## Mg₂PSb₃ (space group Cmc2₁)
SCAN results
remark: doubtful: it includes the strain energy of another functional's geometry
formation energy: -0.03 eV atom⁻¹

## Ga₄NAs₂Sb (space group R3m)
MACE-MPA-0 (machine-learned potential) results
formation energy: -0.08 eV atom⁻¹

## Fe₂CrS₄ (space group P1̄)
DFT-r2SCAN results
remark: doubtful: it includes the strain energy of another functional's geometry
formation energy: -0.48 eV atom⁻¹

## BiTi₂Sc₂Sb (space group I4mm)
DFT-r2SCAN results
formation energy: -0.65 eV atom⁻¹